First-principles data

Within r2SCAN+D3(BJ), ReSTe (R3m) is found to have a calculated density of 9.282 g/cm³, an average nearest-neighbor distance of 2.494 Å, a unit cell dimension a of 3.279 Å, a c of 19.93 Å and an average distance from the Re site to its 6 nearest neighbors of 2.562 Å.

Within MACE-MPA-0 (machine-learned potential), BAl2N3 (P3m1) is found to have a mean atomic volume of 9.1 Å³ per atom.

Within DFT-LDA, PtCdSeTe (P4/mmm) (remark: doubtful) is found to have a mean magnitude of the group velocity on the Fermi surface of 8.699 10⁵ m/s.

Mn3NiN (manganese nickel nitride) (Pm-3m) (+0.75% uniaxial strain along [001]) was studied in DFT (PBEsol), where its net magnetic moment μ equals 1.44 μ_B/atom.